Simulation summary

With HSE, we obtain for Au2 Br3 Cs6 I1 [No. 5] a mean separation ⟨d⟩ between iodine and its 6 closest neighbors of 3.830 Å and a mean separation ⟨d⟩ between bromine and its 6 closest neighbors of 3.702 Å.